Calculated properties

Mg(BF4)2 [C2/m], electrons / HSE06 + spin-orbit coupling / S (900 K, doping 1e+18 cm⁻³) -577 uV/K / S (900 K, doping 1e+19 cm⁻³) -379 uV/K / S (900 K, doping 1e+20 cm⁻³) -191 uV/K
Bi₄Ta₂O₁₁ [P1̄, #2], conduction electrons / HSE06 + spin-orbit coupling / S (900 K, doping 1e+18 cm⁻³) -751 uV/K / S (900 K, doping 1e+19 cm⁻³) -552 uV/K / S (900 K, doping 1e+20 cm⁻³) -354 uV/K / S (900 K, doping 1e+21 cm⁻³) -161 uV/K
Ba₃Si₂B₆O₁₆ [P1̄, #2], hole carriers / HSE06 + spin-orbit coupling (remark: The holes are so heavy that they may hop rather than move in bands, which the calculation assumes) / S (900 K, doping 1e+18 cm⁻³) 827 uV/K / S (900 K, doping 1e+19 cm⁻³) 628 uV/K / S (900 K, doping 1e+20 cm⁻³) 430 uV/K / S (900 K, doping 1e+21 cm⁻³) 229 uV/K
ZrSe2 [R-3m], electrons / r²SCAN + spin-orbit coupling (remark: The undoped crystal's own electrons and holes change the coefficient by 10 μV/K or more up to 10¹⁹ per cm³ at 600 K and up to 10¹⁹ at 900 K, and the second set's often at heavier doping and lower temperature too. Those values hang on the gap, and on giving electrons and holes the same relaxation time. r2SCAN usually makes a gap too narrow. HSE06 gives these bands a gap of 0.71 eV) / S (900 K, doping 1e+18 cm⁻³) -58 uV/K / S (900 K, doping 1e+19 cm⁻³) -198 uV/K / S (900 K, doping 1e+20 cm⁻³) -283 uV/K / S (900 K, doping 1e+21 cm⁻³) -126 uV/K